Calculated properties

* SrAl₂Si₂ (space group P-3m1): DFT-r2SCAN total magnetic moment per atom 0.00 μ_B/atom
* ScCrS3 (space group R3c): DFT-r2SCAN total magnetic moment per atom 0.60 μ_B/atom
* chalcopyrite AgAlS₂ (space group I-42d): r2SCANh total magnetic moment per atom 0.00 μ_B/atom
* Y2IrHg (space group Fm-3m): DFT-PBE total magnetic moment per atom 0.00 μ_B/atom